Calculated properties

formula, symmetry, functional, result
LiNiO2 (lithium nickel dioxide), #15, DFT-r2SCAN, average volume per atom 8.4 Å3/atom
Sr2ZnH6, Fm-3m, DFT-r2SCAN, formation energy per atom -0.43 eV per atom